We ran r²SCAN on S solute at the fcc Cu Σ3 (112)[1-10] STGB (substituting for Cu, 3.19 solute atoms per nm²) (remark: the solute changed the boundary's structure) and found that its smallest distance between an sulfur atom and any copper atom is 2.42 angstrom, its Bader charge of the S solute is -0.75 e and its expansion normal to the boundary relative to the clean boundary is 0.19 angstrom.